{"formula": "Mo(321) with an adlayer of F atoms", "case": "supercell area of 1.11 nm²", "xc": "rev-vdW-DF2", "work function (0.9 per nm²) [eV]": 4.62, "mean Bader charge per adsorbate (0.9 per nm²) [e]": -0.71, "work function (3.6 per nm²) [eV]": 5.17, "mean Bader charge per adsorbate (3.6 per nm²) [e]": -0.69, "work function (5.4 per nm²) [eV]": 5.57, "mean Bader charge per adsorbate (5.4 per nm²) [e]": -0.66}